Calculated properties

Compound; Symmetry; Case; Functional; Remark; Result; lab value
Ge1 Pt2 Sr1 Zn1 (100) surface; I-4m2, #119; thickness t = 10.8 Å; r2SCAN+SOC; doubtful: it includes the strain energy of another functional's geometry; surface energy 1.04 J m-2; -
Fe1 Ni3; R-3m, #166; -; HSE; -; "D(E) averaged from about 0.2 eV below to about 0.2 eV above EF 0.417 states/eV per atom; spin polarization around the Fermi energy -49.90 %; largest atomic spin magnetic moment 3.130 Bohr magnetons"; Fe1 Ni3 (phase not stated): ordered moment = 2.91 μB (for Fe)
La1 Lu1 O6 Sc2; Imm2, #44; scandium-site hafnium, on 1 of 6 sublattice sites; r²SCAN; -; "cell parameter a 5.747 Å; cell parameter along the b axis 8.027 Å; lattice constant c 5.591 Å; ⟨dNN⟩ (dopant site, 6-fold coordination) 2.082 Å; change in cell volume per atom 0.918 %"; -
RbVCl6; C2/m; (010) surface, 13.8 Å film; GGA-PBEsol; -; surface energy 0.04 J m-2; -
Al1 Au4 Mg1 Zn2; R-3m, #166; aluminum-site silicon, on 1 of 4 sublattice sites; vdW-DF2; doubtful: it includes the strain energy of another functional's geometry; ΔE_sub 1.79 eV; -
Mo1 Se4 Ta2 Te2; P3m1, #156; neutral selenium-site vacancy (site 1 of 4), simulation box of 36 atoms; r2SCAN+rVV10; doubtful: the cells may differ in a second way, such as a distortion that only some of them made, so their differences needn't come from the stated change; D(E) averaged from about 0.4 eV below to about 0.4 eV above EF 0.403 states/eV per atom; -
Al3 Rh1 Sc3 Sn2; P-62m, #189; -; r2SCAN+D3(BJ)+SOC; -; atomic volume 19.1 Å³/atom; -
ScIn2Hf4N7; C2/m; -; GAM; -; D(E) averaged from about 0.4 eV below to about 0.4 eV above EF 0.172 states/eV per atom; -
Ga2 Po1 Se4 (100) surface; I4/m, #87; thickness t = 11.3 Å; r²SCAN; -; surface energy 0.28 J m-2; -
SrCaCu2P2; P-3m1; (11-20) surface, 4.0 Å film; N12; -; calculated smallest direct gap 1.110 eV; -
Ag4 Ba1; Fmmm, #69; -; GGA-PBEsol; -; D(E) averaged from about 0.4 eV below to about 0.4 eV above EF 0.339 states/eV per atom; -
Ca4Pt3; R-3m; (10-11) surface, 8.3 Å film; GGA-PBEsol; -; surface energy 0.93 J m-2; -